First-principles data

Zr2Nb3N5 (R-3m) by PET-OMAD-S (machine-learned potential) -> bulk modulus B 263 GPa
theta-TaN (P-6m2), -0.5% biaxial strain in the (0001) plane by PBEsol -> lowest optical phonon frequency at Γ (imaginary shown as negative) 538.2 cm⁻¹